First-principles data

- PdGa3(100) (Cmcm, No. 63), 5.1 Å slab: HSE06 hybrid DFT vacuum work function 4.21 eV